r2SCAN predicts that Y6Zn23C [#225] has a λ at the reflectance dip of 540 nm and a reflectance at the local minimum of the reflection spectrum of 55 %. r2SCAN gives K2Mg5In3 [#139] a λ at the reflectance dip of 540 nm and a reflectance at the local minimum of the reflection spectrum of 60 %. r2SCAN gives SmCoSi2 [#63] a λ at the reflectance dip of 430 nm and a reflectance at the local minimum of the reflection spectrum of 39 %. r2SCAN gives Rb2Na(O2)4 [#12] a λ at the reflectance dip of 730 nm and a reflectance at the local minimum of the reflection spectrum of 1 %. r2SCAN gives Y2CuZn [#123] a λ at the reflectance dip of 420 nm and a reflectance at the local minimum of the reflection spectrum of 38 %. r2SCAN predicts that Au2GaAl6 [Immm] has a λ at the reflectance dip of 720 nm and a reflectance at the local minimum of the reflection spectrum of 35 %. r2SCAN predicts that NiAs (nickel monoarsenide) [#187] has a λ at the reflectance dip of 400 nm and a reflectance at the local minimum of the reflection spectrum of 31 %. r2SCAN gives Ca6AgAl [I4/mmm] a λ at the reflectance dip of 420 nm and a reflectance at the local minimum of the reflection spectrum of 39 %. r2SCAN gives BaSrCuSi3 [#69] a λ at the reflectance dip of 620 nm and a reflectance at the local minimum of the reflection spectrum of 36 %. r2SCAN+rVV10 gives RuIBr2 [#38] a λ at the reflectance dip of 520 nm and a reflectance at the local minimum of the reflection spectrum of 27 %. r2SCAN gives LaMgN3 [#2] a λ at the reflectance dip of 600 nm and a reflectance at the local minimum of the reflection spectrum of 14 %. r2SCAN gives PdZnAl4 [#141] a λ at the reflectance dip of 610 nm and a reflectance at the local minimum of the reflection spectrum of 38 %. r2SCAN predicts that Li2Mg2PdAuGa2 [P-4m2] has a λ at the reflectance dip of 490 nm and a reflectance at the local minimum of the reflection spectrum of 9 %. r2SCAN gives ZrTi4Zn [P4/mmm] a λ at the reflectance dip of 420 nm and a reflectance at the local minimum of the reflection spectrum of 48 %. r2SCAN predicts that TiMoCr4 [#216] has a λ at the reflectance dip of 420 nm and a reflectance at the local minimum of the reflection spectrum of 58 %. r2SCAN predicts that La3Zn [#123] has a λ at the reflectance dip of 600 nm and a reflectance at the local minimum of the reflection spectrum of 61 %.